A 2D form of Cr₂AsPS₈ was studied in DFT-PBEsol, where its maximum atom-resolved spin moment equals 2.731 μB and its E_mix (reference: CrPS₄ and CrAsS₄ sheets of the same type) equals 3.750 meV atom⁻¹.